Calculated properties

PET-MAD-S 1.6 (machine-learned potential) gives Sc3AsSe2 (C2/m) a lowest Γ-point phonon frequency excluding acoustic modes (imaginary reported as negative) of 92.67 1/cm.
DFT-PBEsol predicts that W5RuIr4 (P4/mmm) has a lowest Γ-point phonon frequency excluding acoustic modes (imaginary reported as negative) of 54.20 1/cm.